DFT results

r2SCAN meta-GGA run on BaCa6O(PO4)4 (R-3m, no. 166), (11-20)-oriented surface finished: VBM depth below vacuum = 3.8 eV
HSE06 hybrid DFT run on KLiBaGeO4 (I-4) finished: calculated min. direct gap = 5.81 eV, calculated density = 4.50 g/cm3, E_hull (compound itself excluded from the hull) = 54 meV/atom
r2SCAN meta-GGA run on LuScMg4Rh4 (Amm2, no. 38), (131)-oriented surface finished: surface energy σ = 1.3 J m-2
r2SCAN+U run on Y7GeVW7O32 (P1, no. 1) finished: compression modulus = 153 GPa
an optimally tuned hybrid (PBE-based) run on GaAlP2 (Pmc21) finished: tuned short-range Fock exchange fraction α = 26.4 %, quadratic spread of the Wannier function used to tune the functional = 2.65 Å²
r2SCAN meta-GGA run on Sc2SnS4 (P2/m) finished: E_form = -1.7 eV per atom
r2SCAN+D4 run on LiUO2(AsO4)·4H2O (P4/n, no. 85) finished: modulus of elasticity in shear = 14 GPa, Young's modulus of elasticity = 36 GPa
r2SCAN+rVV10 run on Sr5LaSn4O14 (Cm, no. 8) finished: calculated density = 6.09 g/cm3, E_hull (compound itself excluded from the hull) = 66 meV/atom, cohesive energy = 5.47 eV per atom, DOS at the Fermi level = 0.05 per eV per atom